Calculated properties

We ran RPBE ΔSCF on r²SCAN+rVV10 geometries on a C atom (bonded to 3 H and C; one of 3 alike) of intact adsorbed GaEt3 on bare Mo(110) (coverage 0.89 per nm²) (remark: its lab check passed, but had no case like this; at best metastable, as a reacted form is lower) and found that its C 1s core-level binding energy (CLBE, Fermi-level reference, aligned to one measured peak) is 284.64 eV. When the reaction Si-Si + HF → Si-F + H-Si of one molecule with one Si-Si bond in Si-rich hydrogenated amorphous silicon nitride (a-SiN:H, 13 at.% H, Si52N56H16 supercell) (at one 2.33 Å bond picked as typical, with the attacked Si bonded to 3 N and 1 Si, and the leaving Si to 2 N and 2 Si at angles of 102°, 111° and 134° to the bond) is calculated with r²SCAN+rVV10 (remark: the glass is a bond-switching model; other bonds change too), the zero-point correction to E_TS, with the free gas and the empty glass as reference is -0.03 eV. We ran ωB97M-V//ωB97X-D3(BJ) on gaseous Ru(CO)2(CNMe) (name: dicarbonyl(methyl isocyanide)ruthenium) (remark: not checked against measurements; unsure, as CCSD(T) disagrees) and found that its first adiabatic ionization energy is 6.24 eV. When polar orthorhombic (Pca21) Hf0.5Zr0.5O2 with Sr on 3.12% of the cation sites and compensating vacancies on 1.56% of the O sites (stress-free, one quasi-random Zr16Hf15SrO63 cell) is calculated with r²SCAN+rVV10, the unit-cell volume per cation site is 33.77 Å^3 and the mean polar shift of the anions from ideal fluorite positions is 0.280 Å. When fcc Ag symmetric tilt Σ5 (310)/[001] GB with S solute (one solute atom per 1.07 nm²) is calculated with GGA-PBEsol (remark: only its sign in r2SCAN was checked against measurements), the Rice-Wang strengthening energy per solute atom (positive = strengthening, negative = embrittling), solute left at its as-cleaved site is -0.88 eV. When amorphous InGaZnO4 bearing 6.9 OH per nm², with adsorbed MoF6 (coverage 0.86 per nm², intact) is calculated with r²SCAN+rVV10 (remark: one small patch, and a learned potential made the glass; the surface is metastable, as it has a lower form; at best metastable, as a reacted form is lower in r2SCAN+rVV10; a bond of the surface opens), the shortest bond length between an F atom of the adsorbate and an In atom of the surface is 2.18 Å, the shortest bond length between an Mo atom of the adsorbate and an O atom of the surface is 1.75 Å, the length of the shortest O-H···F H-bond, measured from the surface H atom to the acceptor is 1.62 Å and the largest change in Mo-F bond length on adsorption is 0.260 Å. When Cu_i in amorphous Ru72B28 (relaxed from the largest voids, mean over sites) is calculated with RPBE on r²SCAN geometries (remark: the same calculation in r2SCAN missed its lab check; a learned potential made the glass; single hops understate the barrier to diffusion), the lowest single-hop migration barrier is 1.61 eV. We ran HSE06 on r²SCAN+rVV10 geometries on a 180° ferroelectric domain wall lying in the (21-30) plane of wurtzite LiI (an IDB* with a kink every 2½ cells, whose step moves those kinks, at -3% biaxial strain across the polar axis) (remark: not checked against measurements) and found that its domain-wall energy is 32.5 mJ/m² and its energy barrier for domain-wall motion by one step, per unit area is 23.7 mJ/m². We ran HSE06 on r²SCAN geometries on slip along [0001] on the (10-10) plane of hexagonal Si (elemental silicon) [P6_3/mmc, #194] (between atomic planes 2.21 Å apart) (remark: not checked against measurements) and found that its unstable stacking energy, atoms relaxed only perpendicular to the fault plane is 1553 mJ/m². When the first intermediate in the aqueous cleavage of the Si-Si bond of SiH2(SiH3)-SiH3 (a cluster model of silicon) by water (helped by ethylenediamine) (3 further explicit waters, etchant at 1 mol/L, associative path; at this point: adduct) is calculated with B3LYP-D4/C-PCM, the distance between the central Si and the leaving Si is 2.350 Å, the interatomic distance between Si and O in the new bond is 1.890 Å and the bond angle between the newly attached and departing groups is 96 deg. When an isolated pair of neutral N and Na atoms (lowest electronic state found, relative to the separate atoms) is calculated with scalar-relativistic LDA (remark: not checked against measurements), the E_int at R = 0.07 Å is 10032.0 eV, the E_int at R = 0.1 Å is 5964.9 eV, the E_int at R = 0.125 Å is 4182.4 eV, the E_int at R = 0.15 Å is 3076.0 eV, the E_int at R = 0.2 Å is 1854.2 eV and the E_int at R = 0.25 Å is 1223.6 eV. When SiGe (F-43m) with Al on 6.25% of the Si sites (1.5×10²¹ cm⁻³) (ordered alloy, periodic array of neutral dopants, at the undoped r2SCAN lattice, no spin-orbit coupling) is calculated with HSE06 on r²SCAN geometries (remark: this method missed its lab check), the hole optical effective mass is 0.351 m_0 and the intraband plasma frequency is 2.40 eV.